First-principles data

compound & case & method & remark & result \\
\hline
TiN(111), with a full layer of O in the places of the next N, and H on one O in three & C atom (in C2H5Zn; bonded to 2 H, C and Zn) of the adsorbed product of the step O-H* + ZnEt2 → O-ZnEt* + C2H6, coverage 1.08 per nm² & RPBE ΔSCF on r2SCAN+rVV10 geometries & not checked against measurements; an idealized termination; the product may have lower forms; the hole is probably overscreened in this small cell & core-level C 1s binding-energy shift (relative to C bonded to 2 H, C and Zn in gaseous ZnEt2, after adding the adsorbate-free surface's work function) -1.45 eV \\
nitrided SiO2 on 4H-SiC(11-20) & C atom (bonded to 1 C at 1.65 Å and 3 Si at 1.92 to 1.94 Å; bonded to the added C; 7.0 Å into the 4H-SiC from the other interface) at C on Si's site (charge 0; 6.8 Å into the 4H-SiC from the interface) in a stack & HSE06 ΔSCF & atoms' shifts narrowly missed their lab check; one small model of the interface & C 1s CLS vs. the mean BE inside defect-free 4H-SiC 0.63 eV \\
α-cristobalite SiO$_{2}$(101) with OSiMe3 and OH coverages of 2.4 and 2.4 nm⁻² & C atom (in a molecule with no bond to the surface; bonded to 3 H and C; one of 3 alike) of intact adsorbed (3-aminopropyl)triethoxysilane, surface coverage 0.61 nm⁻² & r2SCAN ΔSCF on r2SCAN+rVV10 geometries & not checked against measurements; one of several forms of this termination & core-level C 1s binding-energy shift (relative to C bonded to 3 H and C in gaseous APTES) -0.28 eV; initial-state part of the C 1s shift (relative to C bonded to 3 H and C in gaseous APTES) 0.28 eV; final-state (screening) part of the C 1s shift (relative to C bonded to 3 H and C in gaseous APTES) -0.56 eV \\
clean MgO(100) & C atom (bonded to 3 H and C; one of 3 alike) of intact adsorbed AlEt3, surface coverage 0.71 nm⁻² & PBEsol ΔSCF on r2SCAN+rVV10 geometries & not checked against measurements & ΔBE(C 1s) vs. C bonded to 3 H and C in AlEt3(g) -1.40 eV \\
clean (111) surface of rhodium & C atom (in C5H5; bonded to H and 2 C, and to Rh of the surface; one of 5 alike) of reacted RuCp2 (split into C5H5Ru (on Rh) and C5H5 (on Rh)), surface coverage 1.01 nm⁻² & r2SCAN ΔSCF on r2SCAN+rVV10 geometries & not checked against measurements; other products may be lower & E$_{B}$(C 1s) + Φ(adsorbate-free surface) − E$_{B}$(C 1s, C bonded to H, 2 C and Ru in RuCp2 gas) -0.77 eV; initial-state part of the C 1s shift (relative to C bonded to H, 2 C and Ru in gaseous RuCp2, after adding the adsorbate-free surface's work function) 1.71 eV; final-state (screening) part of the C 1s shift (relative to C bonded to H, 2 C and Ru in gaseous RuCp2, after adding the adsorbate-free surface's work function) -2.48 eV \\
hydroxyl-terminated monoclinic HfO$_{2}$ ($\bar{1}$11) (terminal OH: 2.3 nm⁻², bridging OH: 2.3 nm⁻², H$_{2}$O: 2.3 nm⁻²) & C atom (in C5H7O2; bonded to 3 H and C; C-C 1.50 Å) of reacted acetylacetone (enol) (split into C5H7O2 (on Hf) and H (on O)), surface coverage 0.76 nm⁻² & PBEsol ΔSCF on r2SCAN+rVV10 geometries & not checked against measurements; other products may be lower & C 1s binding energy shift relative to C bonded to 3 H and C in gas-phase Hacac (1.49 Å from its heavy neighbor) -0.89 eV \\
hydroxylated (001) surface of anatase TiO$_{2}$ with 4.7 terminal OH groups per nm² & C atom (bonded to 3 H and N; one of 2 alike) of intact adsorbed 1,3-dimethylimidazol-2-ylidene, surface coverage 0.78 nm⁻² & r2SCAN ΔSCF on r2SCAN+rVV10 geometries & not checked against measurements; the real surface's full reconstruction is left out; at best metastable, as a reacted form is lower & core-level C 1s binding-energy shift (relative to C bonded to 3 H and N in gaseous IMe) -0.35 eV; initial-state part of the C 1s shift (relative to C bonded to 3 H and N in gaseous IMe) 0.94 eV; final-state (screening) part of the C 1s shift (relative to C bonded to 3 H and N in gaseous IMe) -1.29 eV \\
pristine surface of amorphous Al$_{2}$O$_{3}$ & C atom (in C3H9Si; bonded to 3 H and Si; one of 3 alike) of reacted SiMe3Cl (split into C3H9Si (on O) and Cl (on Al)), surface coverage 0.90 nm⁻² & r2SCAN ΔSCF on r2SCAN+rVV10 geometries & not checked against measurements; one small patch, and a learned potential made the glass; other products may be lower & ΔE$_{B}$(C 1s) relative to C bound to one Si and 3 H in gaseous (CH3)3SiCl -0.51 eV; initial-state C 1s chemical shift relative to C bonded to 3 H and Si in gaseous chlorotrimethylsilane (SiMe3Cl) 0.28 eV; ΔE$_{FS}$, final-state part of the C 1s CLS referenced to C bound to 3 H and Si in gaseous (CH3)3SiCl -0.79 eV \\